Simulation summary

AsIO5 (space group Cc) | r2SCAN | formation energy: -0.67 eV/atom
MAX-phase Mo2GaC | PBEsol | formation energy: -0.19 eV/atom
YPt2Sn (space group P6_3/mmc, no. 194) | r2SCAN+rVV10 | formation energy: -1.08 eV/atom
AgInTe2 (space group I-42d, no. 122) | r2SCAN | formation energy: -0.38 eV/atom [measured: formation enthalpy -123 kJ/mol]
NdNi2Ge2 (space group I4/mmm, no. 139) | r2SCAN | formation energy: -0.71 eV/atom
NaBa4B10O18ClF2 (space group P2_1/c, no. 14) | r2SCAN | formation energy: -2.92 eV/atom
AgPbBr3 (space group Cmcm, no. 63) | r2SCAN+rVV10 | formation energy: -0.81 eV/atom
K3TaTe2Se2 (space group Pnma, no. 62) | r2SCAN+rVV10 | formation energy: -1.14 eV/atom